Simulation summary

r2SCAN+rVV10 gives CrVO4-type indium phosphate (Cmcm) a net moment of 0.00 μB per atom.